First-principles data

| Crystal | Space group | Case | Theory | Remark | Result |
|---|---|---|---|---|---|
| 2×1-reconstructed Si(100) slab with both atoms of every dimer singly H-terminated | - | C atom (in C2H6N; bonded to 3 H and N; one of 2 alike) of the adsorbed product of the step Si-H* + HfCp(NMe2)3 → Si-NMe2* + HfH(C5H5)(NMe2)2, surface coverage 0.85 nm⁻² | PBEsol ΔSCF on r2SCAN+rVV10 geometries | not checked against measurements; the product may have lower forms | core-level C 1s binding-energy shift (relative to C bonded to 3 H and N in gaseous HfCp(NMe2)3) -0.66 eV |
| a-SiO2 (4.1 OH/nm²) | - | C atom (in a molecule with no bond to the surface; bonded to H, 2 C and Hf; one of 10 alike) of intact adsorbed HfCp2Cl2, surface coverage 0.69 nm⁻² | PBEsol ΔSCF on r2SCAN+rVV10 geometries | not checked against measurements; one small patch, and a learned potential made the glass; the surface is metastable, as it has a lower form | core-level C 1s binding-energy shift (relative to C bonded to H, 2 C and Hf in gaseous HfCp2Cl2) -0.61 eV |
| monoclinic HfO2 | P21/c | C on O's site next to Sn on Hf's site, charge -2, on the O site with 4 Hf at 2.14 to 2.25 Å, atom: C with 1 Sn at 2.05 Å, 3 Hf at 2.16 to 2.18 Å and 1 O at 2.62 Å, part of the defect | r2SCAN ΔSCF | such values missed their lab check | core-level C 1s binding-energy shift (relative to interstitial C at charge +4) -11.83 eV; initial-state part of the C 1s shift (relative to interstitial C at charge +4) -10.28 eV; final-state (screening) part of the C 1s shift (relative to interstitial C at charge +4) -1.55 eV |
| hydroxylated α-Al2O3(0001) termination with 15.3 μ-OH/nm² | - | C atom (in C8H8O2Ru; bonded to O and Ru; one of 2 alike) of the adsorbed product of the step Ru(chd)(CO)3 → Ru(chd)(CO)2* + CO (chd = 1,3-cyclohexadiene), surface coverage 0.73 nm⁻² | HSE06 ΔSCF on r2SCAN+rVV10 geometries | not checked against measurements; the product may have lower forms | core-level C 1s binding-energy shift (relative to C bonded to O and Ru in gaseous Ru(chd)(CO)3) -1.92 eV |
| bare Ru(0001) | - | C atom (bonded to H, 2 C and Co; one of 5 alike) of intact adsorbed CoCp(CO)2, coverage 0.99 per nm² | PBEsol ΔSCF on r2SCAN+rVV10 geometries | not checked against measurements; at best metastable, as a reacted form is lower | core-level C 1s binding-energy shift (relative to C bonded to H, 2 C and Co in gaseous CoCp(CO)2, after adding the adsorbate-free surface's work function) -1.47 eV |
| clean Mo(110) | - | C atom (in C4H9S; bonded to 3 H and C) of reacted BuSH (split into C4H9S (on Mo) and H (on Mo)), surface coverage 0.89 nm⁻² | r2SCAN ΔSCF on r2SCAN+rVV10 geometries | not checked against measurements; other products may be lower; the hole is probably overscreened in this small cell | core-level C 1s binding-energy shift (relative to C bonded to 3 H and C in gaseous BuSH, after adding the adsorbate-free surface's work function) -1.22 eV; final-state (screening) part of the C 1s shift (relative to C bonded to 3 H and C in gaseous BuSH, after adding the adsorbate-free surface's work function) -1.73 eV |
| bare RuAl(110) surface | - | C atom (in CO; bonded to O, and to Ru of the surface) of reacted COS (split into CO (on Ru) and S (on Al and Ru)), surface coverage 1.00 nm⁻² | PBEsol ΔSCF on r2SCAN+rVV10 geometries | not checked against measurements; other products may be lower | core-level C 1s binding-energy shift (relative to C bonded to O and S in gaseous COS, after adding the adsorbate-free surface's work function) -4.71 eV |